Calculated properties

Calculations on Au2 Ca1 (Imma) with GGA-PBEsol yield a near-Fermi-level density of states (DOS, window half-width ≈ 0.2 eV) of 0.318 states/eV per atom, an unscreened plasma energy averaged over polarisation directions of 5.268 eV and a mean ρ_0 × λ over crystal directions of 15.43 10⁻¹⁶ Ω m².
With PET-MAD-S 1.6 (machine-learned potential), we obtain for InAlPSb (R3m) (-2.4% biaxial strain in the (0001) plane) an energy relative to the unstrained structure of 10.45 meV atom⁻¹ and a mean in-plane normal stress in the tension-positive convention of -2.633 GPa.
Calculations on bismuth selenide (P2_1/m) ((100) biaxial strain, ε = -1.5%) with r²SCAN+SOC yield an energy relative to the unstrained structure of 2.673 meV atom⁻¹ and a mean in-plane normal stress in the tension-positive convention of -0.903 GPa.
With TPSS, we obtain for MnPd2In (Fm-3m) (at 5 GPa) a net magnetic moment μ of 1.05 μ_B/atom.